Computed values

Calculations on EuIrGe3 in I4mm with LAK yield a Eu spin moment of 6.77 μB.
Calculations on hexagonal AuEuSb in P63/mmc with HSEsol yield a Eu spin moment of 6.96 μB.
Calculations on tetragonal EuSe2 in I4/mcm with optB86b-vdW yield a Eu spin moment of 6.69 μB.
With r2SCAN+rVV10, we obtain for hexagonal In2EuAs2 in P63/mmc a Eu spin moment of 6.85 μB.
Calculations on BaEu2ZnO5 in Pnma with r²SCAN yield a Eu spin moment of 5.98 μB.
With optB86b-vdW, we obtain for EuZn2P2 in P-3m1 a Eu spin moment of 6.70 μB.
With GGA-PBEsol, we obtain for tetragonal VEuO4 in I41/amd a Eu spin moment of 5.96 μB.
With r2SCAN0, we obtain for cubic perovskite TiEuO3 a Eu spin moment of 6.85 μB.